PtAl2 [Fm-3m], fluorite-type structure, under a constant hydrostatic pressure of 4 GPa, in tension along [111], other stresses relaxed, stress and strain counted from the hydrostatic state / r²SCAN / distance between the Pt-Al neighbours that the load stretches most (at 0% tensile strain) 2.532 Å / distance between the Pt-Al neighbours that the load stretches most (at 1% tensile strain) 2.543 Å / distance between the Pt-Al neighbours that the load stretches most (at 2.5% tensile strain) 2.561 Å / distance between the Pt-Al neighbours that the load stretches most (at 5% tensile strain) 2.594 Å / distance between the Pt-Al neighbours that the load stretches most (at 7.5% tensile strain) 2.629 Å / distance between the Pt-Al neighbours that the load stretches most (at 10% tensile strain) 2.665 Å